Calculated properties

compound	case	functional	remark	shortest Ir-Si distance (adsorbate Ir, surface Si) [angstrom]	nearest-neighbor distance from adsorbate Ir to surface Ir [angstrom]	shortest F-Si distance (adsorbate F, surface Si) [angstrom]	d_max(Ir-F) within the adsorbate [angstrom]
IrF2 adsorbed on Si-terminated IrSi(011) (axes b < a < c) carrying 10.2 preadsorbed F per nm²	in-plane cell area 1.57 nm²	rev-vdW-DF2	the surface itself rearranges; the layer rearranges into a lower form than its reference; an adsorbed state may be short-lived; the layer has a lower arrangement that the search missed; the search may have missed a lower arrangement of the layer; may include a further rebuilding of the surface	2.34	2.67	1.82	2.16